Crystal	Space group	System	Functional	Remark	Result
Bi-doped Ge (Fd-3m, 3.4×10²⁰ cm⁻³, 0.781 at.% substitutional Bi)	-	periodic array of neutral dopants, at the undoped r2SCAN lattice, no spin-orbit coupling, conduction band edge taken at L	LAK on r2SCAN geometries	the same calculation in HSE06 missed its lab check	ΔE_BM (pristine host, rigid-band model, equal electron density) 0.260 eV; Drude effective mass of the dopant-free host with as many conduction electrons, modelled with rigid bands 0.158 m_e; unscreened plasma frequency ħω_p (rigid-band model of the undoped host, same electron density) 1.72 eV
an isolated pair of neutral Si and Ta atoms	-	lowest electronic state found	scalar-relativistic r2SCAN	-	energy of the HOMO with the atoms 2 Å apart -5.14 eV; energy of the HOMO with the atoms 2.2 Å apart -4.82 eV
polar orthorhombic (Pca2_1) HfO2, Zr on 25% of cation sites, dopants filling adjacent cation planes in turn, planes normal to the polar phase's c axis	-	stress-free, Hf24Zr8O64 cell	HSE06 on r2SCAN+rVV10 geometries	-	theoretical band gap E_g (counting any defect levels) 5.73 eV
ZnCl2 in its bulk form	Pna21	etch reaction ZnCl2(s) + HNMe2(g) → ZnCl(NMe2)(g) + HCl(g)	rev-vdW-DF2//r2SCAN+rVV10	only r2SCAN+rVV10 has a lab check's verdict	overall reaction energy per removed atom 2.47 eV
the aqueous cleavage of the Si-B bond of Si(OH)3-BH3⁻ (a cluster model of boron-doped silicon) by water	-	3 further explicit waters, in pure water, direct path with no adduct	r2SCAN-D4/SMD//B3LYP-D4	this method missed its lab check	G_rel of the reactant complex (RC) at 25 °C, with the infinitely separated reactants set to zero 6.7 kJ mol⁻¹; Gibbs energy of the first transition state relative to the separated reactants (2 H transfers, 25 °C) 111.1 kJ/mol; Gibbs energy at 25 °C of intermediate 1 (bond not yet cleaved) with respect to the infinitely separated reactants 45.7 kJ mol⁻¹; free energy of the second transition state (2 hydrogen transfers) with respect to the isolated reactants at 25 °C 42.1 kJ mol⁻¹; Gibbs energy of the second intermediate relative to the separated reactants (with the bond whole, 25 °C) 15.3 kJ/mol; Gibbs energy of the third transition state relative to the separated reactants (Si-O forms, Si-B breaks and 3 H transfers, 25 °C) 51.0 kJ/mol
fluorite CaF2	-	Mg at an interstitial site	r2SCAN with HSE06 band edges	a lower state may be missing; the guest may have taken a host atom's site; the carriers may be the host's own; such peaks were too low in GaN	vertical emission energy for radiative hole capture by the 0 state 6.11 eV
gaseous PHBr2⁻	-	doublet, anion of: dibromophosphine	ωB97X-D3(BJ)	-	ZPVE 0.247 eV
ZrSi2	Cmcm	Ti on Zr's site	RPBE + defect scattering theory	not checked against measurements	isotropic average of the dilute-limit defect resistivity per at.% 1.13 μΩ cm per at.%
CHC* on O-precovered Rh(211), 5.6 O nm⁻²	-	1.07 nm² cell	optB88-vdW//rev-vdW-DF2	the same calculation in rev-vdW-DF2 missed its lab check on clean surfaces; the search may have missed a lower arrangement of the layer	E_form using CH4 gas and H2 gas as references 2.20 eV; adsorption energy penalty vs. the clean surface (positive = weaker binding) 0.60 eV
gas-phase reaction SiPh(OMe)3 → SiPh(OMe)2 + OMe	-	-	a collision-limit estimate on CCSD(T)//PBE0-D3(BJ)	not checked against measurements	maximum possible log10 k∞ at 200 °C, k∞ in s⁻¹ -37.9; maximum possible log10 k∞ at 300 °C, k∞ in s⁻¹ -28.0; maximum possible log10 k∞ at 400 °C, k∞ in s⁻¹ -20.9
the reaction SiH2I2* → SiH2I* + I* on Mo(321)	-	-	harmonic transition-state theory on optB88-vdW//rev-vdW-DF2	the same calculation in rev-vdW-DF2 missed its lab check on barriers; it probably has a faster way to split; no saddle, as the path falls straight to the products; a reactant or product has no intact minimum; further bonds break past the saddle	log10 of the reverse rate constant in s⁻¹ at 300 °C, per site at unit coverages 11.8
gas-phase reaction SiH2Br2 → SiHBr2 + H	-	-	CCSD(T)//PBE0-D3(BJ)	not checked against measurements	molar reaction enthalpy at 298 K 377.3 kJ mol⁻¹
amorphous InGaO_x (In/Ga = 1/5)	-	O atom (neighbours Ga at 1.84 Å (which has 4 O), Ga at 1.85 Å (4 O), Ga at 1.96 Å (5 O); H at 2.12 Å; 2.12 Å from the defect) at interstitial H (charge 0; as unbonded H; nearest metals Ga at 2.2 Å, Ga at 2.9 Å, Ga at 3.0 Å, Ga at 3.1 Å and Ga at 3.1 Å)	HSE06 on r2SCAN geometries	a learned potential made the glass; this form is never the stable one in HSE06	¹⁷O isotropic hfcc -48.2 MHz; ¹⁷O hyperfine coupling A_xx (smallest-magnitude principal value) -34.7 MHz; principal ¹⁷O HFCC (middle in magnitude) -34.7 MHz; ¹⁷O hyperfine tensor eigenvalue of greatest magnitude -75.2 MHz
a-Si3N4 with an areal density of 4.3 per nm² for NH2 and 4.3 per nm² for NH	-	MoO2Cl2 adsorbed on a full inhibitor layer of HCOOH (bound by HCOOH + NH2* → CHO2* + NH3; 4.3 per nm²), less one molecule per cell,, 1.16 nm² cell	transition-state theory on HSE06-D3(BJ)//r2SCAN+rVV10	not checked against measurements; one patch of a glass that a learned potential made; the slab has a lower form; with estimated vibrations	molecular desorption activation energy from the local Arrhenius slope at 400 °C 1.25 eV; base-10 logarithm of the rate constant for desorption of the intact molecule in s⁻¹ at 250 °C 4.8; base-10 logarithm of the rate constant for desorption of the intact molecule in s⁻¹ at 400 °C 7.5; base-10 logarithm of the rate constant for desorption of the intact molecule in s⁻¹ at 550 °C 9.2
NEt3 adsorbed on hydroxylated monoclinic HfO2(-111), with 2.3 terminal OH and 2.3 bridging OH per nm²	-	coverage 0.76 per nm², intact	rev-vdW-DF2//r2SCAN+rVV10	not checked against measurements	adsorption energy E_ads (negative = exothermic) -0.89 eV
gas-phase dissociative electron attachment e⁻ + SiH2(OEt) → SiH2 + OEt⁻	-	-	PBE0-D3(BJ)//ωB97X-D3(BJ)	not checked against measurements	reaction threshold energy from thermochemistry at 0 K 2.24 eV
perovskite (SrTiO3)_8 containing 5 substitutional Zr at Ti positions	-	one quasi-random cell, stress-free, space group P1, pseudocubic axes a ≤ b ≤ c	PBEsol on r2SCAN+rVV10 geometries	not checked against measurements	avg. Sr Born effective charge (BEC, aa component) 2.49 e; mean strontium dynamical effective charge along the b axis 2.53 e; mean strontium Born dynamical charge along c 2.56 e; avg. Ti Born effective charge (BEC, aa component) 5.98 e; mean titanium dynamical effective charge along the b axis 5.99 e; mean titanium Born dynamical charge along c 6.21 e
third transition state in the aqueous cleavage of the Si-O bond of Si(OH)2-O in the ring Si(OH)2O(SiH2O)2 (a cluster model of strained SiO2) by acid hydrolysis with H3O⁺	-	3 further explicit waters, etchant at 1 mol/L, associative path; at this point: Si-O breaks and H transfer	B3LYP-D4/C-PCM	-	Si–O_LG distance (LG: leaving group) 2.176 angstrom; abs(ν_imag) 116 1/cm
pristine Cu(111)	-	reaction HfCp(NMe2)3 → C11H22HfN3* + H* (by C-H scission; HfCp(NMe2)3 = (cyclopentadienyl)tris(dimethylamido)hafnium) at a full inhibitor layer of HCOOH (bound by HCOOH → CHO2* + ½ H2; 6.7 per nm²), 1.48 nm² cell, gas at 10 Pa	transition-state theory on optB88-vdW//r2SCAN+rVV10	not checked against measurements; an unconfirmed saddle; assumes that the H is carried off; the inhibitors move aside, over an unknown barrier; with estimated vibrations	log10 of the site-normalised net rate (s⁻¹) at 150 °C, parallel reactions not considered 3.5; log10 of the site-normalised net rate (s⁻¹) at 250 °C, parallel reactions not considered 2.5; log10 of the site-normalised net rate (s⁻¹) at 350 °C, parallel reactions not considered 1.7
gas-phase reaction Si2Cl6 + H2O → SiCl3(OH) + SiHCl3	-	-	ωB97M-V//PBE0-D3(BJ)	not checked against measurements	enthalpy change of the reaction at 298 K -113.7 kJ mol⁻¹; ΔG (298 K, 1 bar) -123 kJ mol⁻¹; ΔG (500 K, 1 bar) -132 kJ mol⁻¹; ΔG (700 K, 1 bar) -142 kJ mol⁻¹
GaSb (gallium antimonide)	-	F substitutional on Sb, neutral, F relaxed off the site, like an interstitial beside a vacancy, 1e20 defects/cm³	r2SCAN + T-matrix and Boltzmann transport	this method missed its lab check	lattice contribution to thermal conductivity at 300 K including boundary scattering with L_b = 20 nm 2.89 W/m·K; lattice contribution to thermal conductivity at 300 K including boundary scattering with L_b = 100 nm 4.94 W/m·K; lattice contribution to thermal conductivity at 300 K including boundary scattering with L_b = 1000 nm 8.24 W/m·K
am-InGaZnO4	-	O atom (neighbours Ga at 1.82 Å (which has 4 O), Ga at 1.84 Å (4 O), Zn at 2.05 Å (6 O); 2.88 Å from the defect) at an O vacancy (charge 0; the missing O was bonded to 2 Ga and 1 Zn; nearest metals Ga at 1.1 Å, Zn at 2.1 Å, Ga at 2.8 Å, Ga at 3.0 Å and Ga at 3.2 Å), 1 eV broadening, energy scale calibrated to ZnO's measured peak	r2SCAN with a full core hole	not checked against measurements; a learned potential made the glass	X-ray absorption cross-section σ at O K-edge peak 1 of 4 0.79 Mb; O K-edge absorption cross section at the 2nd of 4 peaks 0.91 Mb; σ_abs at the 3rd of 4 O K-edge peaks 0.91 Mb; O K-edge absorption cross section at the 4th of 4 peaks 0.78 Mb
near-interface trivalent silicon (two Si back bonds, one O back bond), Al2O3 on Si(001)	-	0.6 Å into the Si from interface 2, the lower (001) face of Si against Al2O3	HSE06	one site in one model	spin-only total magnetic moment of the supercell, charge state 0 1 μ_B; Si–O bond length, the shortest bond of the Si atom, in charge state 0 1.659 angstrom; IAO atomic charge of Si for the defect in charge state 0 0.51 e; largest atomic Hirshfeld spin population, on Si, charge state 0 0.54 μ_B
conversion of adsorbed Al(CH3)3 and adsorbed ScBr3 into adsorbed Al(CH3)3Br and adsorbed ScBr2 on Al/Sc-terminated Al3Sc(111)	-	-	optB88-vdW//rev-vdW-DF2	the same calculation in rev-vdW-DF2 missed its lab check; the saddle is only one stage's, and another may be higher; DFT didn't follow the whole path; the top lies below the separated reactants or products	activation energy E_a (reference: reactants adsorbed separately) 0.66 eV
(Y, Li) co-doped rutile TiO2 (2 Ti-site Y and 2 interstitial Li in 8 f.u.)	-	lowest arrangement found, stress-free, space group Ima2	PBEsol	not checked against measurements	lowest zone-centre optical mode frequency (26-atom cell, LO–TO splitting neglected) 52 1/cm; highest long-wavelength optical phonon frequency (26-atom cell, no longitudinal-transverse splitting) 819 1/cm
Zr-Al compound ZrAl	Cmcm, #63	stoichiometric crystal	RPBE + transition-state theory with r2SCAN vibrations	the same calculation in r2SCAN missed its lab check on diffusion in compounds; a lower path may exist	E_a(Zr, ∥ c, 300 °C) for net transport, non-tracer 3.70 eV; log10 D_Zr (cm²/s) at 100 °C, ∥ c, net transport, not tracer -51.3; log10 D_Zr (cm²/s) at 300 °C, ∥ c, net transport, not tracer -33.9; log10 D_Zr (cm²/s) at 400 °C, ∥ c, net transport, not tracer -29.0
F on O's site in amorphous In-Ga-Zn oxide (In:Ga:Zn = 5:1:6)	-	at an O site originally bonded to In at 2.03 Å, Zn at 2.05 Å, In at 2.09 Å, Zn at 2.44 Å, Fermi level at the conduction band minimum, against ½F2 and ½O2	HSE06 (relaxed in HSE06)	a learned potential made the glass; not checked against measurements; one site in one model	formation energy of the defect in the +1 charge state -1.46 eV
bare TiSi2 (001) substrate (C54 phase)	-	surface Ti atom (bonded to H and 8 Si; 0.1 Å below the adsorbate-free surface's top heavy atom) beside intact adsorbed acetone, coverage 0.64 per nm²	RPBE ΔSCF on r2SCAN+rVV10 geometries	its lab check passed, but had no case like this; the thin slab distorts; the surface is metastable, as it has a lower form	Ti 2p3/2 CLS relative to the substrate component 0.32 eV
ZnO (zinc oxide)	-	Zn vacancy adjacent to a Li substitutional on Zn, charge -2, spin 1/2, about C1 symmetry, nucleus: Zn with 4 O at 1.93 to 1.98 Å, 1.97 Å from the atom with the most spin	DD-PBE0 on HSE06 geometries	-	quadrupole coupling constant of ⁶⁷Zn 9.75 MHz; Voronoi atomic spin population ρ 0.008 electrons
the reaction HI* → H* + I* on Al-terminated Al3Ta(110)	-	-	r2SCAN+rVV10//rev-vdW-DF2	not checked against measurements	reaction energy with each species adsorbed separately -1.46 eV
silicon (100)-(2×1) surface in which every dimer carries one OH group and one hydrogen atom (OH always on the same side of the row)	-	butanethiol adsorbed, 1.18 nm² cell	rev-vdW-DF2//r2SCAN+rVV10	not checked against measurements	energy change on adsorption of the intact molecule (negative if bound) -0.65 eV
amorphous mixed oxide of indium, gallium and zinc in the atomic proportions 2:3:1	-	O atom (neighbours Ga at 1.86 Å (which has 4 O), Ga at 1.91 Å (3 O), In at 2.09 Å (6 O); 3.94 Å from the defect) at an O vacancy holding one H (charge 0; as H on metal; the missing O was bonded to 1 In, 1 Ga and 1 Zn; nearest metals In at 1.9 Å, Zn at 2.1 Å, Ga at 2.3 Å, In at 3.3 Å and In at 3.4 Å)	HSE06 on r2SCAN geometries	a learned potential made the glass; it may ionize in a larger cell; this form is never the stable one in HSE06	s-channel spin population in the atom's projector augmented-wave sphere 0.007 electrons; l = 1 projected spin population in the atom's PAW augmentation sphere 0.042 electrons